{"compound": "a-InZnO (In:Zn = 1:3)", "system": "In atom (bonded to 5 O; to 6 O without the defect; 3.35 Å from the defect) at an O vacancy holding two H (charge +2; as one H on metal and a hydroxyl; the missing O was bonded to 1 In and 3 Zn; nearest metals In at 1.9 Å, Zn at 2.2 Å, Zn at 2.2 Å, Zn at 2.3 Å and In at 3.3 Å)", "method": "r²SCAN", "remark": "such values missed their lab check, which had only other elements; a learned potential made the glass", "¹¹⁵In quadrupolar coupling constant C_Q [MHz]": 117, "quadrupolar asymmetry": 0.68}
{"compound": "the reaction HI* → H* + I* on Rh(111) precovered with 9.9 CO per nm²", "system": "1.01 nm² cell", "method": "harmonic transition-state theory on rev-vdW-DF2", "remark": "this method missed its lab check on clean surfaces' barriers; any barrier to entering the layer is left out", "log₁₀ of the reaction probability per gas-surface collision at 300 °C, without blocking by the layer": -2.9}
{"compound": "reaction iPr-dad* + O* → CH3CH(CH3)NCHCHNC(CH3)CH3* + OH* on Ni(111)", "system": "iPr-dad: 1,4-diisopropyl-1,4-diazabutadiene", "method": "r²SCAN+rVV10//rev-vdW-DF2", "remark": "the same calculation in rev-vdW-DF2 missed its lab check", "activation barrier with respect to the separately adsorbed reactants [eV]": 1.01}
{"compound": "gaseous CoH(CO)3", "system": "name: tricarbonylhydridocobalt", "method": "binary-encounter-Bethe (BEB) theory on G0W0 levels//ωB97X-D3(BJ)", "remark": "not checked against measurements", "maximum total electron ionization cross section σ_max [Å²]": 13.6, "electron energy at the ionization cross section maximum [eV]": 100}
{"compound": "clean Cu(100)", "system": "N atom (bonded to O, and to 4 Cu of the surface) of intact adsorbed NO, areal coverage of 0.99 per square nanometer", "method": "PBEsol ΔSCF on r²SCAN+rVV10 geometries", "remark": "not checked against measurements", "work-function-corrected N 1s binding energy shift vs. N with 3 bonded H neighbours in NH₃ vapour (Φ of the adsorbate-free surface added) [eV]": -1.34}
{"compound": "interfacial N dangling bond backed by three Ga, with F added, in HfO₂/GaN(0001)", "system": "1.2 Å from the HfO₂/N-face GaN(0001̄) interface (interface 2), on the GaN side", "method": "TASK", "remark": "one site in one model; one charge is only metastable; a lower structure may be missing; the passivant also bonds to other atoms; the passivant doesn't stay bonded at the defect; the defect moves or rebonds away from this site; the same calculation in HSE06 missed its lab check", "(0/-1) charge transition level above the VBM of GaN [eV]": -0.33}
{"compound": "Aurivillius-phase SrBi₂Ta₂O₉", "space_group": "No. 36", "system": "substitutional Hf on the Sr site, using elemental reference phases for the atomic chemical potentials", "method": "r²SCAN with HSE06 band edges", "remark": "not checked against measurements", "formation energy for EF in the middle of the band gap [eV]": -1.72, "q minimizing the formation energy E_f(q) at EF = Eg/2 above the VBM [e]": 2}
{"compound": "fluorine-assisted abstraction H₂O* + F* → HF* + OH* on Ru(0001) precovered with 11.8 F per nm²", "system": "slab area 1.02 × 10⁻¹⁴ cm² per cell", "method": "harmonic transition-state theory on optB88-vdW//rev-vdW-DF2", "remark": "the same calculation in rev-vdW-DF2 missed its lab check on clean surfaces' barriers; an adsorbed state may be short-lived", "log10 of the reverse reaction rate per site in s⁻¹ at unit coverages and 300 °C": 8.4}
{"compound": "aqueous cleavage of the Ge-Ge bond of Ge(OGeH3)2(GeH3)-GeH3 (a cluster model of germanium under its native oxide) by HF", "system": "3 extra explicit H2O, [etchant] = 1 M, associative pathway", "method": "ωB97M-V/C-PCM//B3LYP-D4", "remark": "this method missed its lab check; rough, as its top isn't a saddle; ωB97M-V's barriers for Ge and SiGe are far above those from measured etch rates", "maximum Gibbs energy rise from the reactants or any minimum to a later transition state at 25 °C [kJ/mol]": 147.0, "log10 k (Eyring, per bond, k in s⁻¹, 25 °C, 1 M etchant)": -13.0}
{"compound": "NaCl-type Al₀.₆₇Sc₀.₃₃N with 8.33% Zn and 8.33% Hf substitution on the cation sublattice", "system": "relaxed lattice parameters and positions (zero stress), one Al₂₄Sc₁₆Hf₄Zn₄N₄₈ SQS, no configurational averaging", "method": "HSE06 on r²SCAN+rVV10 geometries", "remark": "not checked against measurements", "VBM relative to wurtzite, aligned at the anions [eV]": 1.01, "CBO with respect to the wurtzite phase (anion-aligned, positive if higher than in wurtzite) [eV]": -0.79}
{"compound": "amorphous SiO₂ film on amorphous InGaZnO₄", "system": "Ga vacancy with added 2 H (charge -1; 2.4 Å into the amorphous InGaZnO4 from the interface; nearest its centre are H at 1.3 Å, H at 1.4 Å and O at 1.6 Å) in a stack", "method": "PBEsol on HSE06 geometries", "remark": "atoms' shifts narrowly missed their lab check; one small model of the interface; includes a wider rearrangement of the stack; atoms move off their sites", "defect-induced O 1s BE shift in the initial-state approximation (one atom, 1.6 Å from the defect center) [eV]": -0.36, "defect-induced O 1s BE shift in the initial-state approximation (one atom, 1.8 Å from the defect center) [eV]": 0.40, "defect-induced O 1s BE shift in the initial-state approximation (one atom, 1.9 Å from the defect center) [eV]": -0.91, "defect-induced O 1s BE shift in the initial-state approximation (one atom, 2.0 Å from the defect center) [eV]": 0.25, "defect-induced Ga 2p BE shift in the initial-state approximation (one atom, 2.2 Å from the defect center) [eV]": -0.07, "defect-induced Zn 2p BE shift in the initial-state approximation (one atom, 2.7 Å from the defect center) [eV]": 0.27}
{"compound": "silicon dangling bond back-bonded to three N atoms with an H atom added, near the interface of Si₃N₄ on GaN(11̄00)", "system": "depth in a-Si₃N₄ = 5.0 Å, relative to interface 2", "method": "HSE06", "remark": "one site in one model", "net magnetic moment (spin only) in charge state 0 [μ_B]": 0.00}
{"compound": "rock salt Al0.75Sc0.25N with Mg on 8.33% of the cation sites and Hf on 8.33% of the cation sites", "system": "stress-free, one quasi-random Al28Sc12Hf4Mg4N48 cell", "method": "r²SCAN+rVV10", "remark": "not checked against measurements", "lattice parameter a [Å]": 4.244}
{"compound": "hydroxylated HfO₂(001) of the monoclinic phase, with 7.6 bridging OH groups per nm²", "system": "reaction O-H* + O-AlMe2* → (O)2AlMe* + CH4 (later ligand exchange; following O-H* + AlMe3 → O-AlMe2* + CH4; the grafted Al is bonded to two O and one OH of the surface), simulation box cross-sectional area: 1.06 nm2", "method": "RPBE//r²SCAN+rVV10", "remark": "not checked against measurements; other bonds change too", "reaction energy ΔE with the products at infinite separation [eV]": -1.63, "reaction energy to the bound products, pre-desorption [eV]": -1.45, "energy change on desorption of the product molecule (adsorbed → gas) [eV]": -0.18}
{"compound": "amorphous indium tungsten oxide (In:W = 5:1 in atomic ratio) with interstitial hydrogen", "system": "hydroxyl form, q = -1, O bound to In/W at 2.23/2.31 Å, next-closest O to H 1.74 Å away", "method": "r²SCAN", "remark": "a learned potential made the glass; this method's wavenumbers just missed their lab check", "harmonic ν(O-H) [cm^-1]": 3134, "O-H bond length [Å]": 0.994, "H Bader charge [e]": 0.60}
{"compound": "Al(acac)I2 adsorbed on Al/Cu-terminated θ-CuAl2(101)", "system": "acac: acetylacetonate", "method": "rev-vdW-DF2", "remark": "this method missed its lab check; some starts fell apart, so it may be short-lived", "chemisorption or physisorption energy (negative if bound) [eV]": -1.16, "formation energy relative to Al(s), CH₄(g), H₂O(g), HI(g) and H₂(g) [eV]": 0.25}
{"compound": "a single Ni adatom at an A step (with a square microfacet) of Ti(0001)", "method": "PBEsol", "remark": "the same calculation in r2SCAN+rVV10 missed its lab check on metal adatoms", "E_ads at the step foot (vs. free atom, negative = bound) [eV]": -6.111}
{"compound": "bare tetragonal SrTiO3(001), TiO2-ended", "system": "ordered monolayer of the sulfonic acid C4H10O3S (R-SO3H → RSO3* + H*, R = butyl, H* on a surface anion)", "method": "BEEF-vdW on rev-vdW-DF2 geometries", "remark": "not checked against measurements; a small difference, which magnifies errors", "differential reaction energy per molecule from 2.20 to 3.30 molecules/nm² (negative = favorable) [eV]": -2.6, "differential reaction energy per molecule from 3.30 to 4.95 molecules/nm² (negative = favorable) [eV]": -0.2}
{"compound": "dimer-reconstructed Si(100)-(2×1) surface with each dimer atom capped by one Cl", "system": "etch step (*Si)2(*SiCl)SiCl + Cl(g) → (*Si)2SiCl2 + *SiCl• (Cl• breaking the Si-Si dimer bond; biaxially strained by -2%), periodic surface cell, 1.14 nm² in area", "method": "rev-vdW-DF2//r²SCAN+rVV10", "remark": "r2SCAN+rVV10 missed its lab check on barriers; a barrierless path may exist; its electronic state is in doubt; semilocal DFT tends to lower or remove radicals' barriers; the saddle may be that of another motion", "E_act relative to an intermediate state [eV]": 0.14, "largest cumulative energy rise between any state and a later one on the reaction pathway [eV]": 0.14}
{"compound": "second intermediate in the aqueous cleavage of the In-O bond of In(OH)2(H2O)-OIn(OH)2(H2O) (a cluster model of In2O3) by oxalic acid", "system": "3 further explicit waters, etchant at 1 mol/L, a path on which the metal first binds the new group; at this point: with the bond whole and a new group other than water on the metal", "method": "ωB97M-V/SMD//B3LYP-D4", "Wiberg bond order between the central In and the leaving O": 0.39}
{"compound": "gaseous FeC8H28N2Si4, the monomer of Fe2(C4H14NSi2)4 (C4H14NSi2 has SMILES C[SiH](C)[N-][SiH](C)C)", "system": "from the crystal with space group P-1, 1 formula unit per primitive cell", "method": "rev-vdW-DF2", "remark": "the crystal's bond lengths may be wrong, to judge by measurements", "lowest harmonic frequency [cm^-1]": 11}
{"compound": "Si dangling bond (backed by three C) with added OH near the interface of nitrided SiO2 on the polar faces of 4H-SiC", "system": "0.7 Å deep on the 4H-SiC side of interface 1, nitrided SiO₂/Si-face 4H-SiC(0001)", "method": "HSE06", "remark": "one site in one model; the site was built around H, so may be tight; a lower structure may be missing; its depth differs with its charge; not checked against measurements", "passivation reaction energy (negative if exothermic) exchanging atoms with O2 molecules and H2 molecules (Fermi level at mid-gap of 4H-SiC) [eV]": -4.94, "defect passivation reaction energy from H₂O evolving 1/2 H₂, exothermic negative, EF at midgap of 4H-SiC [eV]": -2.32}
{"compound": "fluorine-assisted abstraction BH₃* + F* → BH₂* + HF* on Mo(321) precovered with 10.8 F per nm²", "system": "slab area 1.11 × 10⁻¹⁴ cm² per cell", "method": "RPBE//rev-vdW-DF2", "remark": "the layer rearranges into a higher form than its reference, and a lower one may exist", "activation barrier with respect to the separately adsorbed reactants [eV]": 1.15}
{"compound": "Cl-for-O substitution in amorphous In-Zn oxide with 5 In to every 1 Zn", "system": "O site with O–In bonds of 2.04, 2.07 and 2.11 Å before defect formation, εF at the CBM, μ = ½E(Cl₂) and ½E(O₂)", "method": "HSE06", "remark": "a learned potential made the glass; not checked against measurements; one site in one model; it settled at another place or with other bonds", "formation energy in charge state +1 [eV]": 0.25}